Simulation summary

When the (10-11) surface of La2Zn17 (R-3m) (slab: large) is calculated with learned potential, on a structure that it relaxed and DFT didn't, the E_ads(Cl) from an ML potential on its own relaxed geometry without DFT relaxation is -1.96 eV, the MLIP adsorption energy of OH at the MLIP-relaxed geometry, without DFT relaxation is -1.19 eV and the MLIP-predicted ΔE_Cl* − ΔE_OH* on a structure relaxed with the MLIP only is -0.774 eV.
When the (114) Au₂Ga₃Mg₃ surface (Cmcm, #63) (slab: large) is calculated with learned potential, on a structure that it relaxed and DFT didn't, the E_ads(Cl) from an ML potential on its own relaxed geometry without DFT relaxation is -1.87 eV, the MLIP adsorption energy of OH at the MLIP-relaxed geometry, without DFT relaxation is -1.50 eV and the MLIP-predicted ΔE_Cl* − ΔE_OH* on a structure relaxed with the MLIP only is -0.376 eV.